Calculated properties

compound	symmetry	theory	V/N [Å3/atom]
Hf9Ni11	I4/m, #87	PET-OMAD-S (machine-learned potential)	15.1